DFT results

We ran B2GP-PLYP-D3(BJ)//ωB97X-D3(BJ) on the gas-phase dipolar dissociation e⁻ + CoCl2(C2H4) → CoCl2⁻ + C2H4⁺ + e⁻ (remark: not checked against measurements; spin-contaminated) and found that its thermochemical threshold at 0 K is 8.11 eV.
When the bond-breaking step MoCl2* → MoCl* + Cl* on iodine-precovered molybdenum (110), 6.2 I nm⁻² (1.12 nm² of surface per periodic cell) is calculated with r2SCAN+rVV10//rev-vdW-DF2 (remark: the same calculation in rev-vdW-DF2 missed its lab check on clean surfaces' barriers), the ETS − EIS, with the adsorbed reactant as initial state is 0.37 eV, the reverse barrier referenced to the products adsorbed separately is 0.90 eV and the transition-state energy relative to that on the clean surface, both referenced to the gas phase is 1.78 eV.
We ran r2SCAN+rVV10 on the ligand transfer O* + SO2Cl2 → O-SO2Cl* + Cl*, which hands Cl to a top Hf atom (originally bonded to 5 O) on clean surface of amorphous HfO2 (simulation cell with a 1.19 nm² cross-section parallel to the surface) (remark: not checked against measurements; one patch of a glass that a learned potential made) and found that its adsorption energy of the reactant in the initial state, negative when bound is -1.01 eV, its reaction energy ΔEr from the isolated reactants to the product is -3.15 eV and its reaction energy relative to the separated reactants, at the most favorable site found is -3.98 eV.
When B2 LuAu (cell and coordinates from the r²SCAN meta-GGA) is calculated with r2SCAN + spin-orbit coupling, the ρ₀ × λ, isotropic constant electron mean free path is 11.3 ×10⁻¹⁶ Ω m².
When the etch step H(g) → H (on its neighbour Si), with the surface's Si-Si parted (the first reaction of H• near the Ge-Si back bond of (*Si)2(*SiH)GeH; Ge in place of the reacting Si atom) on mono-H-terminated Si(100)-(2×1) (one H bonded to each dimer atom) (simulation cell with a 1.18 nm² cross-section parallel to the surface) is calculated with r2SCAN+rVV10 (remark: this method missed its lab check on barriers; another bond may react more easily; no saddle was found; semilocal DFT tends to lower or remove radicals' barriers), the transition-state energy relative to the initial state of the path is 0.00 eV.
We ran DFT (r2SCAN) on Al at the Ru(0001)/β-Si3N4(0001) coincidence interface (area per solute 1.58 nm², supercell with 25:3 surface cells, rotation angle 30°, in-plane strains in Si3N4 of 2.6% and 2.6%) (remark: not checked against measurements; an idealized interface, with no sites tried inside the Si3N4) and found that its minimum segregation energy over all sites, relative to a substitutional site in bulk Ru (negative if bound) is -0.93 eV.
We ran CCSD(T)//ωB97X-D3(BJ) on gaseous NHMe (name: methylaminyl radical) and found that its EA (adiabatic) is 0.44 eV.
We ran DFT (r2SCAN) on w-Al0.83Sc0.17N:In with In at 8.33% of cation sites (relaxed lattice parameters and positions (zero stress), one Al36Sc8In4N48 SQS, no configurational averaging) and found that its open-circuit longitudinal sound velocity along the c axis is 9.19 km s⁻¹.
When the reaction MeCpH* → (MeCp)* + H* on Ir(111) (MeCpH: 1-methylcyclopentadiene) is calculated with optB88-vdW//rev-vdW-DF2 (remark: the same calculation in rev-vdW-DF2 missed its lab check), the ETS − EIS, with the adsorbed reactant as initial state is 0.69 eV and the transition-state energy relative to the gas-phase reactant is -1.70 eV.
When the reaction MoCp(NH)* → MoCpN* + H* on Mo/N-terminated β-Mo2N(001) is calculated with r2SCAN+rVV10//rev-vdW-DF2 (remark: this method puts whole depositions too far uphill), the reaction energy with each species adsorbed separately is 0.49 eV.
We ran DD-PBE0 on r2SCAN geometries on interstitially incorporated Ga in H-containing amorphous SiBCN (8% H) (net charge +1, mean of the cells) (remark: not checked against measurements; the glass is a bond-switching model; the guest binds to a flaw of the glass in some cells; may be too low, as a lower state was found; a lower path may be missing) and found that its barrier to diffuse 10 Å from its lowest-energy site is 2.31 eV.
We ran hybrid DFT (HSE06) on Sr-Hf co-doped wurtzite GaN with 25% Sr and 25% Hf on the cation sites (cell and ions relaxed to zero stress, one Ga24Sr12Hf12N48 SQS cell, single ferroelectric domain) (remark: not checked against measurements) and found that its e33 is 1.52 C/m², its e31 is -0.41 C/m², its e15 is -0.25 C/m² and its effective e31 of a clamped film is -1.28 C/m².